Computed values

interstitial O near the Si4O5N2/Si(001) interface, 0.6 Å into the Si from interface 1, bonded to 2 Si at charge 0
functional: TASK
remark: one site in one model; shallow levels aren't counted
charge state stable for all Fermi levels in the Si band gap: 0.00 e

S-for-N substitution at an N dangling-bond site back-bonded to two Si, near the Si2N2O/Si(001) interface, distance from interface 2 into the amorphous Si2N2O: 3.2 Å
functional: HISS
remark: one site in one model; shallow levels aren't counted
charge state stable for all Fermi levels in the Si band gap: 0.00 e

interstitial O near the SiO2/Si(110) interface, 9.3 Å into the Si from interface 1, bonded to 2 Si at charge 0
functional: HISS
remark: one site in one model; shallow levels aren't counted
charge state stable for all Fermi levels in the Si band gap: 0.00 e

O vacancy near the interface of HfO2/SiO2 on Si(001) (model 2), 0.0 Å beneath the top (001) surface of Si in contact with SiO2, interface 1
functional: TASK
remark: one site in one model; shallow levels aren't counted
charge state stable for all Fermi levels in the Si band gap: 0.00 e

P on Si's site near the interface of HfO2 on Si(001), 8.5 Å into the Si from interface 1, the upper (001) face of Si against HfO2
functional: HISS
remark: one site in one model; shallow levels aren't counted
charge state stable for all Fermi levels in the Si band gap: 1 e